DFT results

[a photodiode's simulation (drift-diffusion, with HSE06's gap and carriers and r2SCAN+rVV10's spectrum)] ZnGa2TeS3 [P2/m]: photodiode cut-off frequency = 2.79 GHz, bandwidth × quantum efficiency = 0.05 GHz, photodiode saturation current density = 601.7 A/cm², QE at 980 nm = 2 %
[r²SCAN] Cu2BeSnS4 [I-4], (110) surface: surface energy γ = 0.87 J m-2
[r²SCAN] spinel Ti2LiO4, (100) slab: WF = 2.58 eV
[r2SCAN+rVV10] tetragonal AgYTe2 [#113]: lattice thermal conductivity along the most conductive direction at room temperature (BTE, r2SCAN) = 1.14 W m⁻¹ K⁻¹
[r2SCAN+D3] SbSiTe3 [R-3]: volume = 32.4 A^3/atom
[r2SCAN+U with the gap of HSE06, with independent particles] cubic Sn4Cu3CaO12 [#204], gap: HSE06, wavelength: 289, period: 117, width: 35, height: 175: 289 nm refractive index (RI) of the film = 2.54, imaginary part of the film's refractive index at 289 nm = 0.41
[r²SCAN] orthorhombic MgNi2O5 [#63], (010) slab: WF = 4.75 eV
[r2SCAN+rVV10] rhombohedral ordered Mg0.5Cd0.5Te [#160], (01-18) slab: surface energy γ = 0.42 J m-2